DFT results

S (sulphur) (R-3), at p = 1.5 GPa; rev-vdW-DF2; mean electron effective mass: 0.65 m_e
Li6PSe5Cl (F-43m); LAK; mean electron effective mass: 0.34 m_e
C14H8Se2 (P21/c), (100) in-plane biaxial strain of -1%; HSE06+D3(BJ); mean electron effective mass: 1.99 m_e
Au2AsPS8 (P-4); TM; mean electron effective mass: 1.29 m_e
YSeCl (Pmmn); LDA (remark: doubtful); mean electron effective mass: 0.67 m_e
In2GaAlO6 (Cm); GGA-PBEsol; mean electron effective mass: 0.23 m_e
In3GaTa4O16 (C2), at the lattice parameters of In3GaV4O16; r²SCAN (remark: doubtful); mean electron effective mass: 1.08 m_e
ZnAl4As4S (R3m), -3.6% biaxial strain in the (0001) plane; TASK; mean electron effective mass: 0.33 m_e
LaAu2ScO4 (C2/m); GGA-PBEsol; mean electron effective mass: 0.39 m_e
double perovskite LiLa2NbO6, +1% strain along [001], no Poisson relaxation; r²SCAN; mean electron effective mass: 2.17 m_e
BaSrHgP2 (Cmc21); GGA-PBEsol; mean electron effective mass: 0.15 m_e
Cs2H2Te (C2/c), (010) in-plane biaxial strain of +1%; r2SCAN+rVV10; mean electron effective mass: 0.58 m_e
Pb2BiTaO6 (C2/m), -3% biaxial strain parallel to (100), zero out-of-plane strain; GGA-PBEsol; mean electron effective mass: 0.44 m_e
Ga2SeTe2 (Imm2); r²SCAN (remark: doubtful); mean electron effective mass: 0.16 m_e
NaClF6 (R-3); PBEsol+D3 (remark: doubtful); mean electron effective mass: 2.37 m_e
In2Al5P5Sb2 (R3m); r²SCAN; mean electron effective mass: 0.39 m_e
Rb3TaTe4 (I-43m), +3.6% biaxial strain parallel to (001), zero out-of-plane strain; HSE; mean electron effective mass: 0.82 m_e
MgBi2O4 (C2/m), at 3 GPa; r²SCAN; mean electron effective mass: 0.70 m_e
wolframite-type magnesium tungsten oxide (P2/c), (001) in-plane biaxial strain of -0.5%; mTASK; mean electron effective mass: 2.85 m_e
Si2H2Cl4 (P21/c), uniaxial [001] strain of +1.5%; LDA (remark: doubtful); mean electron effective mass: 1.65 m_e
Gd2CN2O2 (P-3m1), +1.5% biaxial strain parallel to (0001), zero out-of-plane strain; MS1 (remark: doubtful); mean electron effective mass: 4.79 m_e
MgZn6S7 (R3m); r²SCAN; mean electron effective mass: 0.20 m_e
SnSe (I4/m), +0.8% biaxial strain in the (001) plane; GGA-PBEsol; mean electron effective mass: 0.43 m_e
MgIn2SiO6 (R-3); optB88-vdW; mean electron effective mass: 0.30 m_e